Ba2PbSn3O9 [P4/mmm], +2% uniaxial deformation along [100] / GGA-PBE / theoretical minimum vertical band gap: 1.144 eV
cubic trisilicon tetranitride, (001) plane strained biaxially by +1.6%, remaining dimensions unchanged / HSE06@PBE / theoretical minimum vertical band gap: 4.481 eV [experimental value: unstrained Si3N4 (γ, spinel, Fd-3m): band gap 5.05 eV (direct)]
Pb4SnS3Te2 [I4mm] / LDA (remark: doubtful: the gap is so narrow that the bands may be crossed or inverted) / theoretical minimum vertical band gap: 0.107 eV
rock-salt lithium bromide / r²SCAN / theoretical minimum vertical band gap: 5.995 eV [experimental value: band gap 7.6 eV (NaCl structure)]